Calculated properties

Q: What does r2SCAN give for molybdenum impurity at the (10-12)[1-210] symmetric tilt boundary in hexagonal close-packed ruthenium (substitutional at a Ru site 1.9 Å from the GB plane, one solute per 0.69 nm²) (remark: this method missed its lab check)?
A: The segregation energy from a substitutional site in bulk Ru (negative if bound) is -0.09 eV.